First-principles data

compound  symmetry  functional  palladium 4d occupation number per atom  EF-referenced center of mass of the occupied Pd 4d partial DOS [eV]  zinc 3d occupation number per atom  EF-referenced center of mass of the occupied Zn 3d partial DOS [eV]  gallium 4s occupation number per atom  EF-referenced center of mass of the occupied Ga 4s partial DOS [eV]
Ca2Ga4Pd3Zn  P-4m2, No. 115  r2SCAN  9.3  -3.52  9.9  -7.59  1.3  -6.51